Simulation summary

PbSnBa₂O₆ (space group Fm-3m) by MS-PBEl (remark: doubtful: the cell and its end members may not have kept one structure) => energy of mixing from BaSnO3 and BaPbO3 in the Pm-3m structure 5.642 meV/atom